{"compound": "γ-Ge3N4", "measured": "Ge3N4 (phase not stated): formation enthalpy = -15.7 kcal/mol (298 K)", "method": "MS2", "remark": "doubtful: it includes the strain energy of another functional's geometry", "E_f [eV/atom]": -0.04}
{"compound": "monoclinic Bi3SbS3Te3", "space_group": "Cm", "method": "LDA", "remark": "doubtful: it includes the strain energy of another functional's geometry", "E_f [eV/atom]": -0.25}
{"compound": "trigonal Ga3PAsSb", "space_group": "P3m1", "method": "PET-MAD-S 1.6+D3(BJ) (machine-learned potential)", "E_f [eV/atom]": -0.34}
{"compound": "1T-HfS2", "method": "r2SCAN", "remark": "doubtful: it includes the strain energy of another functional's geometry", "E_f [eV/atom]": -1.82}